Relaxed structures from a DFT study of interstitial H near the interface of amorphous Al2O3 on ZnO(11-20)

They can include metastable forms and reference structures, such as a clean host or a free molecule. Learned potentials proposed many of the starting structures, and made any amorphous part.

A periodic cell (Al50HO139Zn64, charge -1), relaxed in r2SCAN:
254
Lattice="11.2082 0 0 0 10.4233 0 0 0 24.4161" pbc="T T T"
Zn 7.506 2.739 0.244
O 3.933 7.19 0.523
O 9.712 1.747 0.597
Zn 3.83 5.189 0.607
O 7.575 10.074 0.6
Zn 9.567 10.221 0.587
O 7.544 4.628 0.742
O 3.784 2.113 0.847
Zn 1.865 2.648 0.788
O 1.868 4.649 0.76
O 9.474 7.298 0.842
Zn 1.987 7.944 0.767
Zn 7.641 7.939 0.815
O 1.997 9.843 0.828
Zn 3.742 0.106 0.924
Zn 9.309 5.258 0.913
O 6.723 2.109 2.195
Zn 4.825 7.841 2.246
Zn 6.736 0.155 2.3
Zn 10.35 2.553 2.256
O 4.723 4.682 2.29
Zn 6.629 5.243 2.275
O 4.878 9.831 2.334
Zn 1.03 0.012 2.364
O 1.046 2 2.396
Zn 4.885 2.716 2.391
O 10.408 4.549 2.367
O 1.127 7.211 2.439
O 6.68 7.238 2.366
Zn 10.482 7.84 2.424
O 10.385 9.796 2.353
Zn 1.036 5.259 2.463
Zn 7.619 2.655 3.849
O 3.91 2 3.945
O 9.48 1.994 3.932
O 7.588 4.626 3.928
O 3.914 7.243 3.905
O 7.616 9.824 3.902
Zn 3.909 0.016 3.953
Zn 9.483 0.016 3.966
Zn 2.034 2.606 3.985
O 2.023 4.585 4.005
Zn 9.461 5.199 3.988
Zn 3.869 5.266 3.953
O 9.49 7.181 3.997
Zn 7.627 7.84 3.968
Zn 2.05 7.872 4.026
O 2.033 9.841 3.992
Zn 6.714 0.01 5.544
O 6.718 1.989 5.503
Zn 10.436 2.595 5.546
O 4.821 4.6 5.549
Zn 4.843 7.828 5.548
Zn 1.087 0.005 5.605
O 1.1 1.982 5.603
Zn 4.853 2.619 5.559
O 10.434 4.573 5.583
Zn 1.087 5.209 5.622
Zn 6.692 5.225 5.552
O 1.107 7.189 5.622
O 6.705 7.201 5.592
Zn 10.443 7.812 5.594
O 4.846 9.803 5.556
O 10.43 9.793 5.581
Zn 7.668 2.578 7.125
O 7.649 4.555 7.136
O 7.653 9.772 7.145
O 9.534 1.945 7.18
O 3.922 1.966 7.163
Zn 2.052 2.588 7.22
O 2.04 4.565 7.217
Zn 3.901 5.201 7.184
Zn 9.518 5.173 7.225
O 3.918 7.178 7.169
O 9.518 7.154 7.203
Zn 2.048 7.801 7.241
Zn 7.655 7.798 7.209
O 2.039 9.778 7.201
Zn 3.906 10.41 7.172
Zn 9.52 10.389 7.235
O 6.756 1.923 8.749
Zn 6.719 5.173 8.749
Zn 10.482 2.53 8.804
Zn 4.895 2.572 8.765
O 10.461 4.509 8.82
O 4.85 4.552 8.784
O 6.73 7.148 8.836
Zn 4.864 7.789 8.79
Zn 10.476 7.766 8.805
O 10.454 9.741 8.847
O 4.861 9.761 8.761
Zn 1.104 10.391 8.829
Zn 6.737 10.365 8.79
O 1.155 1.947 8.854
Zn 1.115 5.146 8.861
O 1.135 7.13 8.86
Zn 7.743 2.512 10.336
O 7.675 4.491 10.299
O 7.699 9.686 10.348
O 9.598 1.828 10.421
O 3.991 1.941 10.372
Zn 3.919 5.149 10.412
O 3.962 7.128 10.406
O 9.555 7.07 10.384
O 2.04 9.719 10.395
Zn 3.892 10.381 10.367
Zn 2.12 2.538 10.488
O 2.053 4.531 10.466
Zn 9.547 5.08 10.486
Zn 7.692 7.719 10.459
Zn 2.094 7.756 10.46
Zn 9.575 10.255 10.571
O 4.916 9.743 11.915
O 6.799 1.835 11.977
Zn 10.653 2.366 12.005
Zn 4.896 2.494 12.047
O 4.908 4.521 12.044
Zn 6.814 5.093 11.982
Zn 10.477 7.594 12.046
O 1.321 1.776 12.132
O 10.536 4.346 12.053
Zn 4.876 7.757 12.057
Zn 6.802 10.226 12.052
Zn 1.162 5.085 12.197
O 1.222 7.136 12.197
O 6.737 7.074 12.193
O 10.514 9.565 12.21
Zn 1.179 10.232 12.155
O 8.018 4.129 13.101
O 9.234 6.501 13.137
O 8.052 9.264 13.17
O 2.655 9.387 13.181
O 3.743 1.615 13.345
O 9.316 1.55 13.367
Al 7.768 2.438 13.366
O 2.475 4.183 13.361
O 3.741 6.788 13.37
Al 4.127 10.322 13.519
Al 9.672 4.822 13.63
Al 4.014 5.041 13.551
Al 7.874 7.553 13.559
Al 2.26 7.74 13.574
Al 2.192 2.4 13.782
Al 9.556 9.898 13.954
O 0.548 2.891 14.309
O 0.188 5.575 14.347
O 5.515 9.963 14.457
O 11.083 0.241 14.582
O 6.775 1.979 14.73
Al 10.384 1.942 14.811
O 4.958 4.271 14.805
O 9.787 8.299 14.916
O 1.279 8.126 15.04
O 9.516 3.718 15.073
Al 11.048 7.09 15.176
O 7.45 7.224 15.235
Al 1.289 4.379 15.268
Al 6.781 0.261 15.365
O 8.556 0.058 15.489
O 2.453 0.381 15.591
O 2.495 2.988 15.695
O 2.752 5.538 15.702
Al 1.008 9.863 15.674
Al 6.135 3.176 15.86
Al 3.794 4.119 16.2
O 6.879 4.785 16.318
O 4.935 7.614 16.349
Al 6.297 6.463 16.4
Al 8.795 7.625 16.437
O 10.197 1.831 16.581
O 4.644 2.572 16.703
O 10.263 6.599 16.677
Al 3.172 1.471 16.794
Al 10.053 3.584 16.755
O 0.414 4.391 16.863
O 6.35 10.378 17.048
Al 9.505 0.188 17.057
Al 3.479 6.631 17.068
O 11.192 9.793 17.191
O 7.191 2.572 17.291
O 4.547 5.207 17.496
Al 5.025 9.06 17.63
O 1.754 6.872 17.728
O 7.415 6.903 17.738
O 8.863 8.908 17.681
O 3.904 0.005 17.794
Al 7.443 4.239 17.88
Al 0.224 5.943 17.986
O 9.174 4.319 18.11
Al 7.025 1.125 18.246
O 2.147 1.648 18.361
O 3.949 7.825 18.485
O 8.724 0.772 18.598
Al 11.139 9.087 18.838
O 2.66 4.306 18.896
Al 7.677 8.249 18.862
Al 1.325 3.103 19.098
Al 4.474 4.155 19.087
O 10.722 7.366 19.116
Al 2.865 0.227 19.179
Al 2.39 7.704 19.164
O 6.173 9.153 19.165
O 6.387 4.226 19.258
O 1.674 9.306 19.312
O 10.885 2.404 19.376
H 4.466 2.566 19.369
O 0.295 4.802 19.388
Al 9.949 3.962 19.737
O 6.445 1.401 19.974
Al 9.698 1.286 20.081
O 10.411 9.978 20.2
O 8.67 2.794 20.353
Al 6.977 3.122 20.526
O 2.136 6.699 20.502
O 8.179 7.767 20.485
Al 5.742 10.269 20.486
Al 9.823 6.974 20.605
Al 2.365 4.866 20.666
O 3.937 10.33 20.66
O 4.191 4.786 20.785
O 1.755 3.088 20.88
O 9.437 5.261 20.894
O 6.868 4.362 21.841
O 11.015 7.628 21.782
O 6.653 9.644 21.87
O 1.385 0.195 22.046
O 10.143 1.198 21.993
Al 10.882 9.96 21.963
Al 5.281 5.099 22.087
Al 7.101 7.796 22.118
Al 1.653 2.008 22.201
O 5.463 6.863 22.158
Al 1.597 7.122 22.155
Al 3.141 10.14 22.33
O 1.857 5.306 22.381
Al 8.618 4.954 22.482
O 2.929 8.302 22.55
O 3.3 1.603 22.73
O 8.446 6.794 22.809
O 8.79 3.333 23.154
Al 10.127 2.293 23.382
Al 4.575 7.941 23.41
O 10.17 9.234 23.444
O 0.683 2.811 23.506
O 4.633 4.197 23.513
Al 10.22 7.367 23.543
O 6.124 1.587 23.646
O 10.307 5.345 23.588
O 4.515 9.835 23.577
Al 6.363 10.171 23.625
Al 4.558 2.423 23.666
Al 0.85 5.095 23.767
O 6.375 8.263 23.84
O 0.873 7.01 23.928

A periodic cell (Al50HO139Zn64, charge -1), relaxed in r2SCAN:
254
Lattice="11.2082 0 0 0 10.4233 0 0 0 24.4161" pbc="T T T"
Zn 7.548 2.723 0.273
O 3.951 7.187 0.527
O 9.612 1.754 0.599
Zn 3.845 5.189 0.633
O 7.555 10.06 0.622
Zn 9.546 10.215 0.595
O 7.56 4.628 0.737
O 1.867 4.677 0.717
Zn 1.847 2.659 0.781
O 9.479 7.313 0.843
Zn 7.638 7.942 0.821
Zn 2.007 7.966 0.753
O 2.007 9.866 0.807
O 3.779 2.133 0.875
Zn 9.318 5.277 0.929
Zn 3.752 0.125 0.965
O 6.715 2.114 2.219
Zn 10.33 2.552 2.249
Zn 6.727 0.162 2.323
O 4.727 4.688 2.313
Zn 6.64 5.235 2.278
Zn 4.826 7.841 2.266
O 10.385 9.807 2.348
Zn 1.032 0.023 2.35
O 1.027 2.012 2.39
Zn 4.88 2.721 2.426
O 10.41 4.551 2.373
O 1.135 7.216 2.411
O 6.68 7.233 2.364
Zn 10.488 7.849 2.43
O 4.873 9.831 2.368
Zn 1.038 5.261 2.453
O 9.467 1.997 3.929
Zn 7.606 2.657 3.879
O 7.58 4.63 3.943
O 3.908 7.243 3.913
O 7.611 9.823 3.916
Zn 3.898 0.02 3.986
Zn 9.477 0.02 3.967
O 3.897 2.006 3.973
Zn 2.019 2.611 3.98
O 2.018 4.591 3.995
Zn 9.456 5.2 3.998
Zn 3.869 5.267 3.987
O 9.488 7.182 3.989
Zn 7.622 7.838 3.974
Zn 2.043 7.873 4.016
O 2.022 9.843 3.98
O 6.701 1.99 5.525
Zn 10.418 2.597 5.549
Zn 1.077 0.004 5.6
Zn 6.703 0.01 5.558
O 1.082 1.981 5.59
Zn 4.835 2.623 5.599
O 4.805 4.603 5.589
O 10.422 4.575 5.593
Zn 1.078 5.211 5.62
Zn 6.679 5.224 5.575
O 1.096 7.191 5.605
O 6.695 7.202 5.59
Zn 4.832 7.829 5.564
Zn 10.431 7.811 5.597
O 4.834 9.806 5.585
O 10.42 9.791 5.576
O 9.507 1.944 7.172
O 3.906 1.973 7.205
Zn 2.035 2.593 7.2
Zn 7.639 2.578 7.161
O 2.027 4.568 7.212
O 7.625 4.556 7.164
Zn 9.496 5.17 7.24
O 3.902 7.177 7.173
O 9.499 7.15 7.194
Zn 2.035 7.801 7.231
Zn 7.636 7.794 7.216
O 2.03 9.778 7.191
O 7.639 9.771 7.157
Zn 3.895 10.415 7.209
Zn 9.506 10.389 7.229
Zn 3.894 5.198 7.25
O 1.122 1.939 8.819
O 6.722 1.924 8.78
Zn 10.447 2.531 8.801
Zn 4.864 2.58 8.83
O 10.444 4.508 8.832
Zn 6.688 5.162 8.79
O 1.108 7.138 8.84
O 6.704 7.141 8.828
Zn 4.84 7.792 8.8
Zn 10.449 7.759 8.805
O 10.447 9.736 8.834
O 4.838 9.77 8.801
Zn 1.102 10.38 8.828
Zn 6.713 10.368 8.797
O 4.816 4.556 8.865
Zn 1.099 5.155 8.858
O 7.656 4.486 10.336
O 9.516 1.811 10.387
Zn 7.661 2.512 10.402
Zn 2.127 2.593 10.384
O 3.946 7.124 10.392
O 9.511 7.063 10.37
Zn 2.081 7.724 10.444
O 2.061 9.7 10.378
O 7.659 9.672 10.353
Zn 3.912 10.39 10.443
O 3.989 1.956 10.461
O 2.042 4.565 10.454
Zn 9.531 5.071 10.512
Zn 7.645 7.701 10.46
Zn 9.532 10.241 10.531
Zn 3.933 5.142 10.58
Zn 10.543 2.339 11.95
O 1.221 1.767 11.972
Zn 10.404 7.605 12.039
O 4.912 9.695 11.998
O 6.781 1.811 12.077
O 10.546 4.3 12.059
Zn 6.805 5.059 12.051
Zn 4.846 7.691 12.081
Zn 1.165 10.206 12.09
Zn 6.796 10.209 12.073
Zn 4.872 2.577 12.194
O 4.933 4.561 12.206
Zn 1.179 5.102 12.242
O 6.717 7.061 12.201
O 1.117 7.171 12.177
O 10.5 9.595 12.163
O 8.045 4.073 13.116
O 9.206 6.442 13.114
O 2.548 4.091 13.208
O 3.55 6.721 13.173
O 8.076 9.233 13.154
O 2.597 9.431 13.216
O 3.659 1.545 13.349
O 9.34 1.47 13.422
Al 2.124 2.4 13.414
Al 7.791 2.399 13.457
Al 7.867 7.522 13.531
Al 2.208 7.768 13.506
Al 9.684 4.777 13.637
Al 4.116 10.284 13.583
Al 3.932 5.105 13.868
Al 9.61 9.899 13.889
O 0.692 2.753 14.383
O 0.189 5.434 14.354
O 11.14 0.198 14.615
O 5.469 9.973 14.597
O 9.987 8.273 14.741
Al 10.45 1.885 14.861
O 6.857 1.954 14.863
O 4.832 3.932 14.879
O 9.553 3.605 15.051
Al 11.159 6.985 15.135
O 1.381 8.031 15.08
O 7.601 7.275 15.263
Al 6.798 0.239 15.445
Al 1.216 4.159 15.445
O 2.684 5.295 15.503
O 4.746 6.771 15.476
O 8.556 10.248 15.528
Al 1.026 9.785 15.736
O 2.505 0.2 15.906
Al 6.168 3.195 15.966
O 2.385 2.911 16.22
O 6.814 4.859 16.233
Al 8.998 7.849 16.213
Al 3.766 3.972 16.336
Al 6.278 6.586 16.284
O 10.092 1.738 16.608
O 10.291 6.667 16.623
Al 3.435 6.571 16.662
Al 9.793 3.488 16.823
H 6.117 8.327 16.784
O 0.201 4.308 16.91
Al 3.144 1.433 17.014
O 4.726 2.594 17.045
Al 9.423 0.108 17.133
O 6.39 0.255 17.147
O 11.09 9.669 17.211
O 7.429 2.828 17.343
O 4.357 5.242 17.524
O 1.748 6.656 17.604
O 8.684 8.767 17.677
Al 5.166 9.28 17.669
Al 7.385 4.682 17.912
O 3.911 7.91 17.888
Al 0.141 5.864 17.965
O 7.132 6.528 17.997
O 4.04 0.137 18.062
O 9.168 4.502 18.193
Al 7.079 1.398 18.282
O 2.082 1.477 18.595
O 8.679 0.727 18.673
Al 7.516 8.053 18.818
Al 2.516 7.562 18.904
Al 11.2 8.998 18.864
O 2.745 4.018 18.977
Al 4.466 4.38 19.055
O 10.711 7.295 19.104
Al 1.297 2.974 19.167
O 6.249 4.155 19.237
O 6.123 9.109 19.237
Al 2.855 0.088 19.32
O 10.821 2.408 19.344
O 1.747 9.12 19.256
O 0.407 4.765 19.448
Al 9.966 3.982 19.754
O 6.311 1.529 19.973
Al 9.694 1.265 20.099
O 10.483 9.966 20.167
O 8.653 2.802 20.346
O 2.321 6.675 20.372
Al 6.984 3.182 20.544
O 8.14 7.732 20.462
Al 5.756 10.308 20.486
Al 2.278 4.802 20.63
Al 9.8 6.992 20.605
O 4.18 4.69 20.809
O 3.958 10.298 20.757
O 9.489 5.269 20.922
O 1.666 3.043 20.962
O 11.056 7.702 21.722
O 6.891 4.427 21.83
O 6.681 9.691 21.873
Al 10.899 9.905 21.943
O 1.406 0.134 22.037
O 10.129 1.153 21.976
Al 1.65 7.16 22.014
Al 5.277 5.1 22.099
O 5.463 6.862 22.135
Al 7.116 7.812 22.092
Al 1.639 1.937 22.253
O 1.787 5.358 22.301
Al 3.162 10.119 22.397
Al 8.663 4.978 22.503
O 2.967 8.281 22.54
O 3.302 1.581 22.772
O 8.497 6.833 22.782
O 8.818 3.344 23.129
Al 10.111 2.252 23.378
Al 4.601 7.929 23.415
O 10.163 9.244 23.443
O 4.634 4.199 23.521
Al 10.229 7.4 23.546
O 0.665 2.658 23.563
O 10.324 5.376 23.604
O 4.533 9.817 23.628
Al 6.372 10.176 23.631
O 6.129 1.594 23.667
Al 4.56 2.423 23.698
Al 0.871 5.24 23.763
O 6.405 8.249 23.808
O 0.888 7.081 23.881

A periodic cell (Al50HO139Zn64, charge -1), relaxed in r2SCAN:
254
Lattice="11.2082 0 0 0 10.4233 0 0 0 24.4161" pbc="T T T"
Zn 7.492 2.731 0.241
O 3.931 7.182 0.546
O 9.729 1.717 0.599
O 7.573 10.063 0.59
Zn 9.566 10.194 0.578
O 7.542 4.617 0.744
Zn 3.825 5.181 0.655
Zn 1.864 2.623 0.801
O 1.868 4.626 0.783
O 9.471 7.279 0.824
Zn 1.978 7.925 0.774
Zn 7.64 7.933 0.81
O 1.983 9.824 0.829
Zn 3.735 0.069 0.937
O 3.776 2.07 0.87
Zn 9.308 5.242 0.904
O 6.716 2.095 2.19
Zn 6.733 0.14 2.291
Zn 10.343 2.534 2.259
O 4.722 4.663 2.328
Zn 6.625 5.226 2.277
Zn 4.823 7.825 2.268
O 4.877 9.812 2.347
O 10.374 9.771 2.35
O 1.038 1.981 2.405
Zn 4.877 2.698 2.404
O 10.398 4.531 2.366
O 1.117 7.191 2.442
O 6.679 7.223 2.358
Zn 10.47 7.816 2.418
Zn 1.017 10.417 2.367
Zn 1.024 5.239 2.479
Zn 7.608 2.637 3.848
O 9.469 1.975 3.931
O 7.578 4.608 3.932
O 3.901 7.226 3.915
O 7.605 9.808 3.899
Zn 3.897 0 3.958
O 3.899 1.982 3.955
Zn 2.023 2.587 3.994
O 2.011 4.567 4.019
Zn 3.856 5.25 3.978
Zn 9.45 5.181 3.988
O 9.479 7.161 3.992
Zn 7.617 7.825 3.968
Zn 2.036 7.855 4.031
O 2.021 9.824 3.995
Zn 9.472 10.421 3.962
O 6.706 1.971 5.501
Zn 10.421 2.576 5.547
Zn 6.702 10.415 5.542
O 1.085 1.963 5.609
Zn 4.841 2.602 5.568
O 4.811 4.581 5.567
O 10.418 4.554 5.585
Zn 1.069 5.193 5.632
Zn 6.68 5.208 5.555
O 1.091 7.172 5.624
O 6.693 7.185 5.589
Zn 4.831 7.812 5.557
Zn 10.427 7.795 5.593
O 4.834 9.786 5.559
O 10.415 9.774 5.579
Zn 1.072 10.41 5.607
Zn 7.652 2.56 7.125
O 7.633 4.537 7.14
O 7.637 9.754 7.145
O 3.904 1.95 7.167
O 9.517 1.927 7.179
Zn 2.034 2.571 7.225
O 2.022 4.548 7.225
Zn 3.882 5.184 7.194
Zn 9.501 5.156 7.227
O 9.501 7.136 7.2
O 3.898 7.161 7.171
Zn 2.03 7.784 7.245
Zn 7.638 7.78 7.211
O 2.02 9.761 7.205
Zn 3.887 10.395 7.168
Zn 9.502 10.371 7.233
O 6.736 1.903 8.746
Zn 10.462 2.513 8.805
Zn 4.878 2.556 8.769
O 4.832 4.534 8.791
O 10.44 4.491 8.824
Zn 6.7 5.156 8.751
O 6.711 7.132 8.835
Zn 10.453 7.749 8.806
Zn 4.846 7.772 8.791
O 4.842 9.744 8.754
O 10.432 9.723 8.847
Zn 6.72 10.346 8.791
Zn 1.08 10.374 8.832
O 1.136 1.93 8.857
Zn 1.091 5.13 8.865
O 1.113 7.114 8.86
Zn 7.722 2.492 10.335
O 7.651 4.471 10.302
Zn 3.864 10.37 10.346
O 9.577 1.809 10.418
O 3.97 1.928 10.375
Zn 3.896 5.131 10.413
O 3.933 7.109 10.398
O 9.532 7.05 10.381
O 2.015 9.704 10.401
O 7.674 9.669 10.352
Zn 2.098 2.525 10.49
O 2.029 4.517 10.47
Zn 9.522 5.061 10.49
Zn 2.068 7.741 10.461
Zn 7.669 7.702 10.465
Zn 9.55 10.236 10.572
O 4.884 9.716 11.883
O 6.778 1.814 11.973
Zn 10.63 2.346 12.002
Zn 4.88 2.483 12.049
O 4.878 4.506 12.048
Zn 6.788 5.075 11.985
Zn 10.444 7.575 12.049
Zn 4.853 7.731 12.046
O 1.3 1.763 12.134
O 10.516 4.325 12.055
Zn 6.775 10.201 12.063
Zn 1.135 5.078 12.195
O 1.195 7.13 12.201
O 6.71 7.055 12.189
O 10.493 9.545 12.209
Zn 1.154 10.219 12.162
O 7.998 4.112 13.096
O 9.201 6.478 13.129
O 8.034 9.234 13.167
O 2.63 9.386 13.208
O 3.723 1.597 13.347
O 9.3 1.533 13.36
Al 7.752 2.423 13.359
O 2.441 4.169 13.365
O 3.711 6.778 13.36
Al 4.122 10.305 13.478
Al 9.647 4.804 13.63
Al 3.982 5.029 13.556
Al 7.84 7.524 13.571
Al 2.232 7.732 13.577
Al 2.176 2.384 13.778
Al 9.539 9.863 13.952
O 0.545 2.854 14.335
O 0.159 5.562 14.341
O 5.529 9.97 14.392
O 11.068 0.209 14.58
O 6.742 1.978 14.714
Al 10.365 1.909 14.813
O 4.929 4.258 14.803
O 9.748 8.268 14.914
O 9.505 3.685 15.065
O 1.261 8.11 15.061
Al 1.278 4.367 15.247
Al 11.017 7.074 15.183
O 7.395 7.174 15.234
Al 6.779 0.26 15.325
O 8.546 0.05 15.473
O 2.415 0.395 15.673
O 2.51 3.01 15.717
O 2.721 5.563 15.658
Al 0.985 9.858 15.698
Al 6.114 3.17 15.859
Al 3.791 4.171 16.233
O 6.873 4.76 16.302
O 4.926 7.725 16.258
Al 6.184 6.424 16.421
Al 8.727 7.567 16.438
O 10.18 1.797 16.589
Al 10.049 3.551 16.744
O 10.22 6.566 16.672
Al 3.167 1.529 16.825
O 4.642 2.648 16.794
O 0.406 4.369 16.839
Al 3.412 6.782 16.923
O 6.327 10.398 16.997
Al 9.462 0.153 17.061
O 11.149 9.762 17.204
O 7.223 2.542 17.252
O 4.604 5.421 17.33
Al 4.995 9.137 17.544
O 1.708 6.825 17.713
O 7.371 6.853 17.725
O 8.802 8.87 17.671
O 3.94 0.12 17.827
Al 7.447 4.205 17.847
Al 0.185 5.911 17.963
O 9.178 4.296 18.106
Al 6.988 1.12 18.223
O 3.78 8.008 18.292
O 2.182 1.69 18.424
O 8.68 0.739 18.611
Al 7.603 8.2 18.848
Al 11.093 9.047 18.844
O 2.876 4.336 18.965
Al 1.372 3.155 19.118
O 10.696 7.321 19.12
Al 2.351 7.65 19.149
O 6.129 9.166 19.115
Al 2.818 0.173 19.162
O 6.32 4.135 19.187
Al 4.642 4.929 19.176
O 0.336 4.749 19.335
O 1.622 9.263 19.328
O 10.904 2.38 19.409
H 5.072 6.407 19.618
Al 9.965 3.924 19.723
O 6.286 1.447 19.913
Al 9.686 1.267 20.074
O 10.378 9.949 20.207
O 8.631 2.766 20.322
Al 5.688 10.258 20.448
Al 6.94 3.119 20.507
O 2.236 6.633 20.515
O 8.14 7.733 20.468
Al 9.795 6.953 20.617
O 3.889 10.321 20.653
Al 2.502 4.781 20.769
O 1.768 3.087 20.895
O 9.474 5.22 20.879
O 4.271 4.458 20.974
O 6.917 4.362 21.822
O 11.034 7.578 21.769
O 6.608 9.629 21.829
O 1.377 0.186 22.049
O 10.134 1.188 21.993
Al 10.877 9.957 21.96
Al 1.62 7.088 22.148
Al 7.08 7.759 22.098
Al 1.654 1.993 22.207
Al 5.332 5.034 22.202
O 5.446 6.796 22.237
Al 3.132 10.122 22.338
O 1.917 5.284 22.429
Al 8.648 4.926 22.467
O 2.928 8.287 22.558
O 3.299 1.589 22.744
O 8.466 6.772 22.768
O 8.797 3.315 23.166
Al 10.132 2.274 23.39
Al 4.572 7.92 23.429
O 10.173 9.209 23.427
O 0.687 2.798 23.509
Al 10.232 7.344 23.529
O 6.128 1.565 23.635
O 4.708 4.16 23.642
O 10.319 5.322 23.58
O 4.512 9.816 23.586
Al 6.362 10.154 23.602
Al 4.558 2.389 23.698
Al 0.862 5.078 23.784
O 6.394 8.261 23.816
O 0.878 6.988 23.927
